Formula  Space group  System  Method  Remark  Result
shorted capacitor of tetragonal (P42/nmc) HfO2 (100) between RuAl(110) electrodes  -  8 cation planes thick, clamped to the polar phase's lattice, pseudocubic indices, fourfold axis in the plane along the polar phase's long axis, CsCl-type RuAl strained to fit the film, abrupt single-domain model  PBEsol on r²SCAN+rVV10 geometries  not checked against measurements; the film's middle turned polar  magnitude of the out-of-plane electric field in the film 0.9 MV/cm
amorphous SiO2 with 4.1 OH per nm²  -  band of the bend of OH bonded to Si (one mode per cell) at the reacting site before the step O-H* + (O)2MoCl3* → (O)3MoCl2* + HCl (earlier: MoCl5 binds at O-H and loses Cl as HCl, then the grafted group loses Cl as HCl to another O-H), 1.5 nm² cell  r²SCAN+rVV10  not checked against measurements; one small patch, and a learned potential made the glass; noisy force constants  I_IR per cell (E ⊥ surface) 34 km/mol
zinc-blende GaAs  F-43m  Be on Ga's site next to a vacancy of Ga, charge -1, Cs symmetry, local vibrational mode: the 2nd highest of 3  RPBE at r²SCAN's lattice  the ground state's spin is unsure  ω_harm (64-site cell, 1 k-point) 397 1/cm
HfZrO4 (hafnium zirconate)  Pc  Ag(Hf) center, polar orthorhombic phase, Hf and Zr in alternate (001) planes, charge 0, spin 1/2, about C1 symmetry, nucleus: Zr with 7 O at 2.09 to 2.26 Å, 2.09 Å from the atom with the most spin  PBEsol on HSE06 geometries  -  local spin population from Voronoi analysis -0.002 electrons
heavily doped InSb (F-43m) with 3.12% substitution of In by Hg ([Hg] = 4.5×10²⁰ cm⁻³)  -  ordered doping with neutral centers, lattice parameters constrained to undoped r2SCAN+rVV10 values, excluding spin-orbit coupling  HSE06 on r²SCAN geometries  not checked against measurements  VBM position above E_F in the charged, jellium-compensated undoped cell with the same hole count 0.205 eV
amorphous Al2O3 with 7.2 OH per nm²  -  C atom (bonded to H and 2 C, and to Al of the surface) of adsorbed MgCp2 (with a ligand detached from its metal), coverage 0.90 per nm²  r²SCAN+rVV10  one small patch, and a learned potential made the glass; the surface is metastable, as it has a lower form; partly dissociated, with a bond stretched by over 18%; a bond of the surface opens  r(C-H) 1.09 angstrom; minimum bond distance r_min(C–C) 1.45 angstrom; longest C–C bond 1.46 angstrom; C–Al bond length to the surface 2.08 angstrom; z coordinate relative to the highest non-hydrogen atom of the slab without adsorbate 0.3 angstrom
reaction Pt(CH3)2(CO)2* → Pt(CH3)(CO)2* + CH3* on Si-terminated PtSi(011) (axes b < a < c) precovered with 2.5 H per nm²  -  supercell area of 1.58 nm²  harmonic transition-state theory on optB88-vdW//rev-vdW-DF2  the same calculation in rev-vdW-DF2 missed its lab check on clean surfaces' barriers; it may split as it lands; may be too fast, as any rise to the separated fragments isn't counted  log10 of the forward rate constant in s⁻¹ at 200 °C 9.9; log10 of the forward rate constant in s⁻¹ at 300 °C 10.3; log10 of the forward rate constant in s⁻¹ at 400 °C 10.6
•N≡Ga3 dangling bond with an added F, near the interface of SiO2 on polar-face GaN  -  SiO2/GaN interface 2, nitrogen-polar (000-1) orientation of the GaN, 1.1 Å into the GaN  HSE06  one site in one model; the site was built around H, so may be tight; a lower structure may be missing; the passivant doesn't stay bonded at the defect; the defect moves or rebonds away from this site; not checked against measurements  energy of reaction for passivation, with the atomic chemical potential fixed by F2 molecules and E_F at the centre of the GaN band gap (negative if energy is released) -0.98 eV; passivation reaction energy (negative if exothermic) from HF, releasing 1/2 H2, Fermi level at mid-gap of GaN 1.93 eV
hydroxylated (-111) face of monoclinic-phase HfO2 bearing 2.3 terminal and 2.3 bridging OH groups per square nanometer  -  Cr atom (bonded to 6 C) of intact adsorbed Cr(CO)6, adsorbed at a surface density of 0.76 × 10¹⁴ per cm²  HSE06 ΔSCF on r²SCAN+rVV10 geometries  its lab check passed, but had no case like this; its calibration, in a metal, may not carry over; a bond of the surface opens; less sure for a transition metal in a compound  BE(Cr 2p3/2) relative to E_vac of the surface prior to adsorption (single-line experimental calibration) 580.05 eV
amorphous Ga-Zn oxide (Ga:Zn = 2:1)  -  Ga atom (bonded to 4 O at 1.83 to 1.86 Å), defect-free, quenched sample 6  r2SCAN  such values missed their lab check; a learned potential made the glass  ⁷¹Ga quadrupole coupling constant (C_Q) 18.1 MHz; η_Q 0.45
monoclinic zirconium oxide  -  N(O) center, threefold-coordinated O site, -1 charge state, free-carrier scattering neglected, defect concentration 1×10²⁰ cm⁻³, lattice parameters a < b < c  HSE06 (partly with r²SCAN force constants) + T-matrix and Boltzmann transport  the same calculation in r2SCAN missed its lab check on dopants that give free carriers; the defect's scattering is probably a little low; the host's anharmonic force constants fit less well than usual  κ_ph (∥ b, T = 300 K) 11.5 W/mK
O-vacancy defect near the interface between Al2O3 and Ge(001)  -  amorphous Al2O3 side, 6.0 Å from Ge/Al2O3 interface 1 at the upper Ge(001) face, site coordinated to 3 Al  r2SCAN  one site in one model; one charge is only metastable; includes a wider rearrangement of the stack; not converged with the cell's size; a lower structure may be missing; the same calculation in HSE06 missed its lab check  trap energy E_T − E_V for the +2/+1 transition, referenced to the Ge valence band 3.28 eV; trap energy E_T − E_V for the +2/0 transition, referenced to the Ge valence band 2.21 eV
(0001) face of beta-Si3N4 carrying 6.0 NH2 sites and 6.0 NH sites per nm²  -  loss peak (mostly the scissor of NH2 bonded to Si) in the infrared difference spectrum (after less before, reacting groups only, field normal to the surface, 20 cm-1 line width) of the step N-H* + SiPh(OMe)3 → N-SiPh(OMe)2* + MeOH, 1.5 nm² surface cell  r²SCAN+rVV10  not checked against measurements; the product may have lower forms  equivalent single-line IR intensity of the bleach (peak-height basis, per cell) 70 km/mol
Ga2O3 (gallia)  C2/m  cleavage through a sheet of interstitial H in the (100) plane, β-Ga2O3-type, lattice b < c < a, β = 104°, H at 5.64/nm² or 1 per primitive surface cell, charge-neutral, 1.83 Å gap at the cut, O-terminated top and bottom  HSE06 on r²SCAN geometries  not checked against measurements  relaxed ΔW_sep per H atom (bulk-to-surface E_seg, negative if embrittling) -0.77 eV; relative change in relaxed cleavage energy compared with the pristine crystal -63.3 %; ideal work of separation to form two relaxed surfaces 0.405 J m-2
amorphous In-Ga-Zn-O (In:Ga:Zn = 2:1:3)  -  In atom (with a share of the trapped electrons; neighbours O at 2.12, 2.18 and 2.23 Å; nearest metal In at 3.05 Å; 3.04 Å from the defect) at an O vacancy holding one H (charge -1; as H on metal; the missing O was bonded to 2 In and 2 Zn; nearest metals Zn at 1.8 Å, Zn at 1.9 Å, In at 2.4 Å, In at 3.1 Å and Zn at 3.5 Å)  r2SCAN  not checked against measurements; a learned potential made the glass; the structure isn't a minimum in HSE06; it may ionize in a larger cell; metals trap two of the electrons, and in HSE06 such forms are almost never as stable as charge +1; without the cell's charged background, about 0.2 eV higher per unit of positive charge; with the core hole its sign may differ  initial-state indium 1s core-electron binding energy minus its mean value in the film without defects 0.36 eV; initial-state ΔBE(In 1s) vs. the same atom without the defect 0.08 eV
gas-phase ligand-exchange reaction B(CH2CH3)2(CH3) + Zn(C2H5)2 → B(CH2CH3)3 + Zn(C2H5)(CH3)  -  -  r²SCAN-D4//ωB97X-D3(BJ)  not checked against measurements  H(TS) − ΣH(isolated starting reactants) at 298 K for step 2 of 2 on the singlet path 0.4 kJ mol⁻¹
decomposition of SiFI3* into SiFI2* and I* over Si/Ti-terminated TiSi2(131) in the C54 phase (lattice constants ordered a < b < c)  -  -  harmonic transition-state theory on rev-vdW-DF2  this method missed its lab check on barriers; an adsorbate has partly split; close to its periodic image, so may depend on the cell's size; it probably has a faster way to split; no saddle, as the path falls straight to the products  log10 of the forward rate constant in s⁻¹ at 200 °C 13.0; log10 of the forward rate constant in s⁻¹ at 300 °C 13.1; log10 of the forward rate constant in s⁻¹ at 400 °C 13.1
cubic yttrium(III) oxide  Ia-3  F(O)-N(O) associate, charge -1, spin 1/2, about C1 symmetry, nucleus: Y with 6 O at 2.28 to 2.34 Å, 3.84 Å from the atom with the most spin  DD-PBE0 on HSE06 geometries  hardly checked against measurements for such a metal; this charge is never the stable one; the orbital term is left out, and may be large; the isotropic part lacks core polarization  ⁸⁹Y isotropic hyperfine coupling constant -26.6 MHz; Y-89 axial HFCC b (A∥ = a_iso + 2b) -1.42 MHz
interstitial O in amorphous In-Ga-Zn oxide (In:Ga:Zn = 2:1:2)  -  at a site where it rests at charge 0 as a peroxide ion, with O bonded to Ga at 2.12 Å, In at 2.23 Å, and O bonded to Ga at 1.94 Å, Zn at 1.97 Å, Fermi level at the conduction band minimum, against ½O2  HSE06 (relaxed in HSE06)  a learned potential made the glass; not checked against measurements, and a related check on crystals missed; one site in one model; includes a lasting rearrangement of the glass; the glass itself moved as HSE06 relaxed it  E_f (q = -1) 0.48 eV
4H-carborundum  -  As(Si)-B(C) associate, 4H polytype, charge +1, spin 1/2, on the quasi-cubic site of C and the quasi-cubic site of Si, about C1 symmetry, nucleus: Si with 3 C at 1.87 to 1.90 Å and 1 B at 2.00 Å, 2.0 Å from the atom with the most spin  HSE06  probably depends on the cell's size  local spin population from Voronoi analysis 0.071 electrons; s-orbital spin population in the atom's PAW sphere 0.001 electrons; l = 1 component of the spin population in the atom's PAW sphere 0.041 electrons; d-orbital spin population in the atom's PAW sphere 0.013 electrons
GeO2-covered Ge(001)  -  Ge atom (bonded to 3 O at 1.75 to 1.76 Å and 1 Ge at 2.47 Å; 1.4 Å from the defect's centre; 1.0 Å into the amorphous GeO2 from the interface) at an O vacancy (charge 0; 0.1 Å into the amorphous GeO2 from the interface) in a stack  PBEsol ΔSCF on HSE06 geometries  atoms' shifts narrowly missed their lab check; one small model of the interface  Ge 2p core-level shift relative to the same atom in the defect-free structure -0.65 eV; initial-state contribution to the Ge 2p core-level shift relative to the same atom without the defect -0.02 eV; final-state contribution to the Ge 2p core-level shift relative to the same atom without the defect -0.63 eV
Al (aluminium)  Fm-3m  P trapped at a vacancy, P coordinated by 12 Al, vacancy formation energy included, P from PH3 releasing H2  r2SCAN  not checked against measurements  solution energy without ZPE correction 0.71 eV; heat of solution with zero-point correction 0.48 eV
dissociation step H2(a) → 2 H(a) over Ir(211) with a Cp ligand density of 2.2 nm⁻²  -  supercell area of 1.82 nm²  harmonic transition-state theory on rev-vdW-DF2  this method missed its lab check on clean surfaces' barriers; it may split as it lands; the saddle is mainly another motion than the bond's breaking  log10 of the forward rate constant in s⁻¹ at 200 °C 11.0; log10 of the forward rate constant in s⁻¹ at 300 °C 11.2; log10 of the forward rate constant in s⁻¹ at 400 °C 11.3
wurtzite AlN  P63mc  B on Al's site next to interstitial N, charge +2, spin 1/2, about Cs symmetry, nucleus: N with 1 N at 1.40 Å and 3 Al at 1.90 to 2.09 Å, 1.4 Å from the atom with the most spin  HSE06  -  isotropic hyperfine parameter A_iso of ¹⁴N 1.97 MHz; axial part b of the ¹⁴N hyperfine interaction (A∥ = a_iso + 2b) 8.09 MHz; quadrupolar coupling constant C_Q for nitrogen-14 5.28 MHz; quadrupolar asymmetry parameter η_Q 0.33; local spin population from Voronoi analysis 0.140 electrons; s-orbital spin population in the atom's PAW sphere 0.002 electrons
reaction SiI2OC(CH3)(CHC(CH3)(O))* → SiIOC(CH3)(CHC(CH3)(O))* + I* on Ni/Si-terminated NiSi(010) (axes b < a < c)  -  -  optB88-vdW//rev-vdW-DF2  not checked against measurements  reaction energy with each species adsorbed separately -0.68 eV
VSi2  P6222  B trapped at a vacancy of Si, B next to 5 Si and 5 V  r²SCAN+rVV10 on rescaled r²SCAN geometries  not checked against measurements  vacancy trapping energy of interstitial boron neglecting zero-point energy (positive when trapping is favorable) 2.35 eV; vacancy trap binding energy for the boron interstitial (attraction positive, r2SCAN ZPVE included) 2.42 eV
amorphous In-Ga-Zn-O (In:Ga:Zn = 5:1:3)  -  In atom (bonded to 5 O at 2.03 to 2.33 Å), no defects, quench #5  r2SCAN  such values missed their lab check, which had only other elements; a learned potential made the glass  C_Q(¹¹⁵In) 245 MHz; η_Q 0.30
amorphous Ga-Zn oxide (Ga:Zn = 1:1)  -  O atom (bonded to 2 Ga and 1 Zn at 1.87 to 1.96 Å), defect-free, quenched sample 7  HSE06 on r²SCAN geometries  such values missed their lab check; a learned potential made the glass  C_Q (e²qQ/h) of ¹⁷O 6.57 MHz
gaseous MgCp(OtBu)  -  name: (tert-butoxo)(cyclopentadienyl)magnesium  G0W0@ωB97X-D3(BJ)//ωB97X-D3(BJ)  -  ionization energy of occupied level 1, counted from the highest, degenerate levels grouped 9.0 eV
Si(100)-(2×1), with one Cl on each dimer atom  -  etch step ClF(g) → Cl (on the site's neighbour Si and a further Si) + F (on the site's own Si), with the surface's Si-Si parted, and Si-Cl formed (the first reaction of ClF near the Si-Si dimer bond of (*Si)2(*SiCl)SiCl), 1.18 nm² cell  HSE06-D3(BJ)//r²SCAN+rVV10  r2SCAN+rVV10 missed its lab check on barriers; a ligand bridges two atoms, which the equation doesn't show; a state is metallic, and so sensitive to the k-mesh; another bond may react more easily; its electronic state is in doubt  reverse barrier 3.56 eV
Sb2Te3 (antimony tritelluride)  -  recoiling Te atom, tetradymite-type (R-3m), 3-fold Sb coordination of the PKA, 140 atoms, 0 K, r2SCAN+rVV10 lattice constants, PKA launched ~3° from the reversed direction of one bond, 86° from the nearest PKA→neighbour bond vector, polar angle 122° from c, passing 1.2 Å from the Te atom 3.7 Å along its path, one run with E_PKA = 11.9 eV  r²SCAN molecular dynamics  -  t(E_pot,max) 210.5 fs; PKA displacement at the potential energy maximum 3.70 angstrom; minimum Sb–Sb distance reached in the cell 3.62 angstrom; d_min(Sb–Te) reached in the cell 2.50 angstrom; minimum Te–Te distance reached in the cell 2.19 angstrom
indium gallium oxide (amorphous, 1 In per 5 Ga)  -  Ga atom (with a share of the trapped electrons; neighbours O at 1.90, 1.96 and 1.96 Å; nearest metal Ga at 2.48 Å; 2.41 Å from the defect) at interstitial H (charge -1; as a hydroxyl; nearest metals Ga at 2.4 Å, Ga at 2.5 Å, In at 2.6 Å, Ga at 3.0 Å and Ga at 3.1 Å)  r²SCAN ΔSCF  not checked against measurements; a learned potential made the glass; metals trap two of the electrons, and in HSE06 such forms are almost never as stable as charge +1; without the cell's charged background, about 0.2 eV higher per unit of positive charge  Ga 2p core-level binding energy shift relative to the Ga average in the defect-free film -0.28 eV